{"formula": "CaCu2Zn3", "sg": "Cmmm, no. 65", "xc": "PBEsol", "remark": "doubtful", "energy of mixing from CaCu5 and CaZn5 in the P6/mmm structure [meV/atom]": -29.66}
{"formula": "CaCu4Zn", "sg": "P-6m2, no. 187", "xc": "LDA", "remark": "doubtful", "energy of mixing from CaCu5 and CaZn5 in the P6/mmm structure [meV/atom]": -11.50}